When Hf3Rh3Si2Ge [P-6] is calculated with GGA-PBEsol (remark: doubtful: the cell and its end members may not have kept one structure), the excess enthalpy over a mechanical mixture of P-62m HfRhGe and P-62m HfRhSi is -9.370 meV atom⁻¹.
When Hf3Rh3SiGe2 [P-6] is calculated with DFT-LDA (remark: doubtful: it includes the strain energy of another functional's geometry), the excess enthalpy over a mechanical mixture of P-62m HfRhGe and P-62m HfRhSi is 1.370 meV atom⁻¹.